bare silicon (001) wafer surface, 2×1 reconstructed, reaction C2H4(g) → C2H4* (addition to dangling bonds; one C atom bonds to each site) at neighbouring atoms of two dimers in one row (bare Ge and bare Ge), 2.36 nm² surface cell; r²SCAN+rVV10 (remark: not checked against measurements); adsorption energy prior to reaction, negative for binding: -0.71 eV
(2×1) Si(100) with Cl on every dimer atom, one each, etch step (*Si)2(*SiCl)SiCl + H(g) → (*Si)2SiHCl + *SiCl• (H• breaking the Si-Si dimer bond), 1.18 nm² surface cell; HSE06-D3(BJ)//r²SCAN+rVV10 (remark: not checked against measurements); pre-reaction adsorption energy, negative for a bound state: -0.03 eV; energy of reaction, separated reactants to product: -1.22 eV
β-Si3N4(10-10) with surface group densities of 4.5 nm⁻² for NH2 and 4.5 nm⁻² for NH, etch step (*N)3Si(NH2) + H2O(g) → (*N)2Si(NH2)(OH) + *NH (H2O breaking the Si-N back bond), 1.32 nm² surface cell; HSE06-D3(BJ)//r²SCAN+rVV10 with a ωB97M-V cluster correction (remark: not checked against measurements); pre-reaction adsorption energy (negative = favorable): -0.59 eV
α-quartz SiO2(0001) with 9.7 geminal silanols per nm², reaction O-H* + HfCl4 → O-HfCl3* + HCl (first ligand exchange), 1.44 nm² surface cell; rev-vdW-DF2//r²SCAN+rVV10 (remark: not checked against measurements); adsorption energy prior to reaction, negative for binding: -0.83 eV; reaction energy from separated reactants to separated products: -0.18 eV; energy of the separated products relative to the separated reactants, at the best site found: -0.44 eV; reaction energy from separated reactants to adsorbed products, before desorption: -0.49 eV; desorption energy E_des (gaseous product): 0.31 eV